BiSb3S2Se2Te2 (space group Pm), -3.6% uniaxial strain along [100] / PBEsol+D3(BJ) / calculated band-gap energy: 0.27 eV
C6H18Si2S (space group C2/c) / HSE06+D3 / calculated band-gap energy: 5.94 eV
Cd₂Al (space group Immm, #71) / OFR2 / calculated band-gap energy: 0.00 eV
C₄H₂₀B₄Cl₂N₂O₆ (space group P-1, #2), +2.4% uniaxial deformation along [010] / evGW0@r2SCAN / calculated band-gap energy: 7.47 eV
PdPtLiZn (space group I4/mmm), on the lattice of PdPtAuZn / GGA-PBEsol / calculated band-gap energy: 0.00 eV
Nb₅Ru (space group P4/mmm, #123), +2% (001) biaxial strain, out-of-plane dimension fixed / SCAN+rVV10 / calculated band-gap energy: 0.00 eV
InGa4As3Bi2 (space group R3m) / r²SCAN / calculated band-gap energy: 0.00 eV
In₃GaS₄Te₂ (space group Cm, #8), at 3 GPa / r²SCAN / calculated band-gap energy: 0.00 eV